AgCd2GaSeS3 (Cm) by GGA-PBEsol -> V/N 23.6 Å^3/atom
La2SSe2 (Immm) by PET-MAD-S 1.6+D3(BJ) (machine-learned potential) -> V/N 32.9 Å^3/atom